Calculations on orthorhombic IrAcSe3 (Pnma) with r²SCAN yield a calculated band-gap energy of 0.9 eV.
With r2SCAN+U, we obtain for Rb2Ni2C6O15 (R-3c) (remark: the magnetic order is undecided) a maximum local moment m_max of 1.74 μB, a saturation magnetization of 0.00 T and an E(lowest non-FM order) − E(FM) of 0.0 meV per magnetic atom.
With r²SCAN, we obtain for the (001) tetragonal Ru4Sr3O12 surface (I4/mmm) a surface formation energy of 1.1 J/m^2.
With HSE, we obtain for pyrite-type SnO2 (Pa-3) a magnetization M of 0.0 μB/atom.
Measurements on Ta (phase not stated) find a work function of 4.8 eV (single crystal, (110) face, clean surface). Calculations on the (110) β-Ta surface (P4_2/mnm) with r²SCAN yield a work function φ of 4.2 eV.
Calculations on monoclinic Nb2Hf3Sb3 (C2/m) with r²SCAN (remark: 40% if the elements aren't told apart) yield a Wulff area fraction of the main facet family of 20 %.
With r²SCAN, we obtain for a N_i center in orthorhombic PdSc5Ge2 (Cmcm) a N binding energy (one added atom) of 3.64 eV, a volume change on inserting one N atom of -4.9 Å3 and a change in the cell's net magnetic moment due to a single nitrogen interstitial of 0.00 μB.
With GGA-PBEsol, we obtain for orthorhombic Al2Ga4Cu6Hf (Immm) a B0 of 134 GPa.
With r²SCAN, we obtain for rhombohedral ReTi3Sc4N8 (R-3m) a magnetization M of 0.0 μB/atom.
With r²SCAN, we obtain for monoclinic Au2Ag3Mn (C2/m) a V/N of 17 Å3/atom.
Calculations on the (100) surface of Ca2PbSnSi2O10 (P21/c) with r²SCAN yield a surface formation energy of 0.7 J/m^2.
Calculations on the (131) monoclinic Zn2BiLi3O6 surface (C2/m) with r²SCAN yield a surface formation energy of 0.8 J/m^2.
In experiments on AlCl3 (monoclinic, C2/m), the formation enthalpy is -704 kJ/mol (298.15 K). With r²SCAN, we obtain for AlCl3 (C2/m) (no spin) an E_form of -1.8 eV per atom.
With r2SCAN+U, at the ground state's structure, we obtain for monoclinic LaBO3 (C2/c) an estimated energy of the trivalent cerium 5d state below the bottom of the conduction band of 0.50 eV.
With r2SCAN+rVV10, we obtain for Co2ZnGa4Ge (P2) a V/N of 15 Å3/atom.
Calculations on the (001) tetragonal ReW2Si surface (P4/nmm) (slab: large) with r²SCAN yield a DFT-r2SCAN H2O adsorption energy of -0.57 eV.
With r²SCAN, we obtain for trigonal CdMgCa3O5 (P3m1) a magnetization M of 0.0 μB/atom.
Calculations on RbSb (P212121) with r2SCAN+rVV10 yield a G-modulus of 6 GPa and a Young's modulus E of 16 GPa.
Calculations on triclinic Ce3P4O16 (P-1) with r2SCAN+U yield an E_form of -3.0 eV per atom.
Calculations on cubic Zn2Mn3N (P4_132) with r²SCAN yield a G-modulus of 77 GPa and a Young's modulus E of 183 GPa.
With r2SCAN+rVV10, we obtain for the (010) orthorhombic LaTe3 surface (Cmcm) a surface formation energy of 0.2 J/m^2.
Calculations on orthorhombic NbTaZnO6 (P2_12_12) with r²SCAN yield a calculated band-gap energy of 3.9 eV.
When BN (hexagonal, P63/mmc) is measured, the band gap is 6.0 eV (direct). With HSE, we obtain for hexagonal BN (P6_3mc) a calculated band-gap energy of 7.1 eV.
Calculations on Ruddlesden-Popper SnSr2O4 (I4/mmm) with r²SCAN yield a mass density of 5.72 g/cc, an E_compound − E_competing phases of 6 meV per atom and a cohesion energy of 5.24 eV per atom.